{"compound": "(CH3)2NNH2 adsorbed on Mo(110) precovered with 1.7 PhEt per nm²", "system": "1.75 nm² cell, PhEt: ethylbenzene", "method": "r²SCAN+rVV10//rev-vdW-DF2", "remark": "the same calculation in rev-vdW-DF2 missed its lab check on clean surfaces; the search may have missed a lower arrangement of the layer", "adsorption energy, with more negative values meaning stronger binding [eV]": -1.43}